DFT results

compound & case & theory & remark & transition-state energy relative to the initial state, excluding zero-point energy [eV] \\
\hline
O diffusion into the Co/Si-terminated CoSi$_2$(110) surface & 4.9 oxygen adatoms per square nanometer (4 per cell), all left on the surface but the most weakly bound, which moves from its best buried site no deeper than 2.15 Å to its best site 2.15 to 4.3 Å deep & r2SCAN+rVV10 on rescaled rev-vdW-DF2 geometries & not checked against measurements; a whole plane shifted sideways, so it may depend on the slab's size; not the effective barrier, as the route passes a lower minimum that would trap the atom & 0.76 \\